Y4FeAg (C2/c, monoclinic) by DFT (r2SCAN) => 4d-projected electron count per Y site in the occupied bands 2.1, normalized first moment of the occupied Y 4d projected density of states about E_F -1.29 eV, 3d-projected electron count per Fe site in the occupied bands 6.8, normalized first moment of the occupied Fe 3d projected density of states about E_F -2.19 eV, 4d-projected electron count per Ag site in the occupied bands 9.7, normalized first moment of the occupied Ag 4d projected density of states about E_F -5.07 eV
Cs2UBr5F (Cm, monoclinic) by r2SCAN+U => magnetic moment per atom 0.22 μB/atom
CaMgGe2O6 (C2/c) by DFT (r2SCAN) => CBM effective mass 0.42 m₀
BaAu2O2 (I41/amd) by r2SCAN shifted to the HSE06 gap + SOC => calculated onset energy in excess of the band gap E_g 0.23 eV, E_onset (direct absorption, α = 10/μm) 3.17 eV, absorption coefficient at 589 nm from direct transitions 0.00 per μm, ideal solar cell efficiency for a 0.5 μm thick absorber with direct absorption only 14.6 %